{"formula": "low quartz (silica)", "case": "substitutional Cu impurity at the Si site (Cu_Si), charge +1, spin 2, about C2 symmetry, nucleus: O with 2 Si at 1.59 to 1.63 Å, 4.22 Å from the atom with the most spin, mean of 2 alike", "xc": "DFT-HSE06", "remark": "a lower, rearranged state exists", "principal ¹⁷O hyperfine value (smallest in size) [MHz]": -0.24, "principal ¹⁷O hyperfine value (middle in size) [MHz]": -0.30, "principal ¹⁷O hyperfine value (largest in size) [MHz]": -5.85, "core-polarization part of the isotropic ¹⁷O hyperfine coupling [MHz]": 1.44}